PET-MAD-S 1.6 (machine-learned potential) predicts that LT-Mo2ZrO8 (+2% uniaxial deformation along [001]) has a strain energy of 1.801 meV atom⁻¹ and a longitudinal stress in uniaxial tension (+) or compression (−) of 1.559 GPa.